Calculated properties

compound & space group & system & theory & remark & result \\
\hline
Ru(0001) surface with a monolayer of hydrogen adsorbed at fcc hollow sites & - & C atom (bonded to N and 3 C; one of 2 alike) of intact adsorbed SiH2(NHtBu)2, surface coverage 0.63 nm⁻² & RPBE ΔSCF on r2SCAN+rVV10 geometries & not checked against measurements; at best metastable, as a reacted form is lower; a charge-transfer final state, so the main line may lie higher & core-level C 1s binding-energy shift (relative to C bonded to N and 3 C in gaseous SiH2(NHtBu)2, after adding the adsorbate-free surface's work function) -0.47 eV \\
SiH3CH3* → SiH2CH3* + H* on Co/Si-terminated CoSi(100) with 2.6 acac per nm² & - & 1.56 nm² cell, acac: acetylacetonate & rev-vdW-DF2 & this method missed its lab check on clean surfaces' barriers; it binds differently on the clean surface; the clean surface's cell may differ in width; the top lies below the separated reactants or products & energy of the transition state less that on the clean surface, both relative to the gas 0.76 eV \\
amorphous In-Zn oxide (In:Zn = 5:1) & - & In atom (bonded to 5 O and 1 H; to 6 O without the defect; 2.40 Å from the defect) at interstitial H (charge -1; as H on metal; nearest metals In at 1.8 Å, In at 2.3 Å, In at 2.4 Å, In at 3.6 Å and In at 3.7 Å) & r2SCAN meta-GGA & such values missed their lab check, which had only other elements; a learned potential made the glass; usually not the lowest form at this charge; includes a lasting rearrangement of the glass & quadrupole coupling C_Q of ¹¹⁵In -310 MHz; field-gradient asymmetry η 0.31 \\
SiO2 film on the Si(001) substrate & - & O atom (bonded to 2 Si at 1.60 to 1.73 Å with an angle of 137°; 3.7 Å from the defect's centre; 0.2 Å into the amorphous SiO2 from the interface) at a regular Si-Si bond with added H (charge -1; 0.3 Å into the amorphous SiO2 from the interface) in a stack & HSE06 ΔSCF & atoms' shifts narrowly missed their lab check; one small model of the interface; the passivant doesn't stay bonded at the defect & core-level O 1s binding-energy shift (relative to the same atom without the defect) -1.27 eV \\
clean (110) surface of Ta & - & reaction CoCp(CO)2 → Co(C5H5)(CO)* + CO* (dissociative adsorption), 1.23 nm² surface cell & RPBE//r2SCAN+rVV10 & r2SCAN+rVV10 missed its lab check on barriers; a structure isn't fully relaxed & activation barrier (from the adsorbed state) 0.29 eV; transition-state energy (relative to the separated reactants) -3.46 eV \\
wurtzite GaN & P63mc & Mn on Ga's site next to a vacancy of N, charge -1, spin 2, about C1 symmetry, nucleus: Mn with 3 N at 2.10 to 2.14 Å, part of the defect and with the most spin & HSE06 hybrid DFT & not checked against measurements; may be spin-contaminated & quadrupole coupling eQVzz/h of ⁵⁵Mn -31.9 MHz; field-gradient asymmetry η 0.17 \\
zinc blende Si0.5Ge0.5 & - & V_Si–Sn_Ge center, an ordered alloy, charge +1, spin 1/2, about Cs symmetry, nucleus: Si with 3 Ge at 2.39 to 2.44 Å and 1 Sn at 2.68 Å, 5.86 Å from the atom with the most spin & DD-PBE0 on HSE06 geometries & sensitive to the k-mesh & net spin on the atom (in its Voronoi cell) 0.063 electrons \\
amorphous mixed oxide of indium, gallium and zinc in the atomic proportions 2:1:2 & - & O atom (bonded to 2 In, 1 Ga and 1 Zn; 2.67 Å from the defect) at an O vacancy (charge +2; the missing O was bonded to 2 In and 1 Zn; nearest metals In at 2.3 Å, Zn at 2.6 Å, Zn at 2.8 Å, In at 2.9 Å and Zn at 3.2 Å) & HSE06 on r2SCAN geometries & such values missed their lab check; a learned potential made the glass & quadrupole coupling C_Q of ¹⁷O -1.91 MHz \\
B-Nb2O5 & C2/c & Er on Nb's site & HSE06 hybrid DFT & - & distance from the Er atom to its nearest neighbour, O (charge 0) 2.14 Å; displacement of the Er atom from the lattice site (charge 0) 0.07 Å; distance from the Er atom to its nearest neighbour, O (charge -2) 2.10 Å; displacement of the Er atom from the lattice site (charge -2) 0.08 Å \\
WO3 glass & - & reaction W-O + H2S → W-SH + H-O of one molecule with one W-O bond, representative scissile bond of 2.02 Å, attacked W center 5-fold coordinated by O, departing O 2-fold by W with a bond angle of 170° & PBE0-D3(BJ) on r2SCAN+rVV10 geometries & a learned potential made the glass; its cells are open ones, with large voids; the attacked bond doesn't fully break & computed gap of the cell at Γ (at the transition state) 2.95 eV; computed gap of the cell at Γ (in the product) 3.96 eV \\
Si-Si scission by HF2⁻(aq) (Si model cluster: SiH(SiH3)2-SiH3) & - & no added explicit waters, c(etchant) = 1 mol dm⁻³, adduct-free direct pathway & ωB97M-V/SMD//B3LYP-D4 & this method missed its lab check; with so few waters the separated reactants lie too high, so the etchant seems too reactive & Gibbs energy of the reactant complex relative to the separated reactants (25 °C) 23.1 kJ/mol; Gibbs energy of the first transition state relative to the separated reactants (Si-F forms and Si-Si breaks, 25 °C) 83.5 kJ/mol; Gibbs energy of the intermediate relative to the separated reactants (with the bond broken and a new group on the center, 25 °C) 78.0 kJ/mol; Gibbs energy of the second transition state relative to the separated reactants (H transfer, 25 °C) 78.2 kJ/mol; Gibbs energy of the product complex relative to the separated reactants (25 °C) -67.7 kJ/mol \\
reaction 1/2 [Cu(iPr-amd)]2(g) + 1/2 Al(C2H5)3(g) → Cu(s) + 1/2 Al(iPr-amd)(C2H5)2(g) + 1/2 HiPr-amd(g) + 1/2 C2H4(g) & - & HiPr-amd: N,N'-diisopropylacetamidine, iPr-amd: N,N'-diisopropylacetamidinate & rev-vdW-DF2 & this method missed its lab check, putting depositions too far uphill & electronic reaction energy -0.95 eV; reaction free energy with each gas at 1 bar (200 °C) -1.38 eV; reaction free energy with each gas at 1 bar (300 °C) -1.46 eV; reaction free energy with each gas at 1 bar (400 °C) -1.55 eV \\
Ga2O3 in the amorphous phase & - & O atom (neighbours Ga at 1.80 Å (which has 4 O), Ga at 1.87 Å (4 O), Ga at 2.13 Å (6 O)), pristine, quenched model 8, 1 eV broadening, energies calibrated against the measured ZnO peak & LAK with a full core hole on r2SCAN geometries & such values missed their lab check; a learned potential made the glass & onset of the O K-edge absorption (where the cross-section reaches 0.25 Mb) 531.77 eV; centroid of the O K-edge absorption (over 528 to 548 eV) 538.70 eV; peak energy of the O K-edge absorption (1st of 2 peaks) 534.7 eV; peak energy of the O K-edge absorption (2nd of 2 peaks) 538.1 eV \\
sapphire (Al2O3) & - & V_Al–C_Al center, charge +1, spin 3/2, about C1 symmetry, nucleus: O with 4 Al at 1.87 to 2.01 Å, 10.32 Å from the atom with the most spin & r2SCAN on HSE06 geometries & a state with opposed spins is lower; the ground state is unsure; in a test radical the isotropic part was over 25% off the all-electron value & isotropic ¹⁷O hyperfine coupling a -10.0 MHz; axial ¹⁷O hyperfine coupling b (A∥ = a + 2b) -7.92 MHz \\
gaseous Ir(EtCp)(C2H4) & - & name: (ethylcyclopentadienyl)(ethylene)iridium & binary-encounter-Bethe (BEB) theory on G0W0 levels//ωB97X-D3(BJ) & not checked against measurements & electron-impact ionization rate coefficient (Maxwellian electrons, kT = 2 eV) 2.2e-15 m³/s; electron-impact ionization rate coefficient (Maxwellian electrons, kT = 3 eV) 1.2e-14 m³/s; electron-impact ionization rate coefficient (Maxwellian electrons, kT = 5 eV) 6e-14 m³/s; electron-impact ionization rate coefficient (Maxwellian electrons, kT = 10 eV) 2.6e-13 m³/s \\
single N adatom on bare CoSi2(111), ending in a Si-Co-Si trilayer & - & - & r2SCAN+rVV10 & this method missed its lab check on barriers & hopping diffusion barrier in the easiest direction 0.692 eV \\
perovskite BaZrO3:Ge (1 Ge_Zr per 8 f.u.) & - & single-domain C2/m phase at 0 K, strain fixed at the stress-free geometry, pseudocubic a ≤ b ≤ c & DFT (PBEsol) & the same calculation in r2SCAN+rVV10 missed its lab check; its symmetry isn't settled & mean static permittivity 54.6; static permittivity along a 53.7; static permittivity along b 55.0; static permittivity along c 55.0 \\
C & Fd-3m & O_C–Be_C center, most favourable atomic arrangement for each defect charge & HSE06 hybrid DFT & - & relaxation volume (charge 0) 4.0 Å³; slope of the formation energy with tensile biaxial strain in the (001) plane (charge 0) -206 meV/%; slope of the formation energy with tensile strain under uniaxial stress along [110] (charge 0, minimum over orientations) -123 meV/%; slope of the formation energy with tensile strain under uniaxial stress along [110] (charge 0, maximum over orientations) -81 meV/% \\
Ge-I & - & Mn_Ge, charge state 0, 3 unpaired spins, defect concentration 1e20 cm⁻³ & r2SCAN + T-matrix and Boltzmann transport & this method missed its lab check; leaves out scattering by the defect's spin or reorientation & reduction of the lattice thermal conductivity at 300 K 51 %; added thermal resistivity at 300 K 17 m K/kW \\
transition structure for gas-phase silyl-group transfer between TaI5 and Si2Cl6 to form Ta(SiCl3)I4 and SiCl3I & - & on the S = 0 spin surface & ωB97X-D3(BJ) & - & Ta-I distance (breaking bond) 2.93 Å; Ta-I Mayer bond order (breaking bond) 0.56; Si-Si distance (breaking bond) 2.78 Å; Si-Si Mayer bond order (breaking bond) 0.47; Ta-Si distance (forming bond) 3.35 Å; Ta-Si Mayer bond order (forming bond) 0.17 \\
monoclinic HfO2 & P21/c & Nb on Hf's site next to Sr on Hf's site, charge -2, spin 1/2, about C1 symmetry, nucleus: O with 3 Hf at 2.06 to 2.31 Å and 1 Nb at 2.32 Å, 2.32 Å from the atom with the most spin & PBEsol on HSE06 geometries & - & isotropic ¹⁷O hyperfine coupling a 0.06 MHz; axial ¹⁷O hyperfine coupling b (A∥ = a + 2b) -2.96 MHz; net spin on the atom (in its Voronoi cell) 0.031 electrons \\
amorphous Ga-Zn oxide (Ga:Zn = 1:2) & - & O atom (bonded to 1 Ga and 2 Zn at 1.83 to 1.95 Å), defect-free, quenched sample 5 & r2SCAN with semicore states & such values missed their lab check; a learned potential made the glass & quadrupole coupling C_Q of ¹⁷O 4.39 MHz \\
La_Al at the 180° (10-10) domain wall in wurtzite AlN & - & zigzag-type IDB*, defect charge state 0, defect coverage of one per 185 Å² of wall, planar wall displacement & PBEsol on r2SCAN+rVV10 geometries & not checked against measurements; the path didn't fully converge & barrier for the wall to step through the defect (easier direction) 5.534 eV; barrier for the wall to step through the defect (harder direction) 5.668 eV; highest overall climb for the wall to pass the defect (easier direction) 5.666 eV; highest overall climb for the wall to pass the defect (harder direction) 5.723 eV \\
decomposition of chemisorbed or physisorbed SiHI to surface-bound SiI and H on Si/Ti-terminated Ti5Si3(0001) & - & - & optB88-vdW//rev-vdW-DF2 & not checked against measurements; the program warned about an electronic state & reaction energy (each species adsorbed separately) -0.54 eV \\